First-principles data

monoclinic ZrO2 [P21/c], Al on Zr's site next to C on O's site, charge +2, spin 1/2, on the O site with 3 Zr at a mean 2.09 Å, about C1 symmetry, nucleus: Zr with 7 O at 2.08 to 2.30 Å, 3.21 Å from the atom with the most spin by r2SCAN on HSE06 geometries → ⁹¹Zr quadrupole coupling constant CQ -30.0 MHz, net unpaired spin inside the atomic Voronoi polyhedron 0.015 electrons